{"formula": "cluster of 4 Co atoms on a 1L h-BN sheet", "case": "lowest form found, unreacted with the surface", "xc": "r²SCAN+rVV10", "remark": "this method missed its lab check", "binding energy per atom against isolated adatoms (positive if bound) [eV]": 1.38, "energy to detach one atom as an isolated adatom [eV]": 2.22, "binding energy per atom against free atoms (positive if bound) [eV]": 2.13, "energy to split into adsorbed clusters of 2 and 2 atoms [eV]": 2.11}